Calculated properties

* tetragonal Li2CoNiO4 [I-4m2]: GGA-PBE (remark: doubtful: it includes the strain energy of another functional's geometry) energy relative to the Imma (form 1) structure 78.51 meV/atom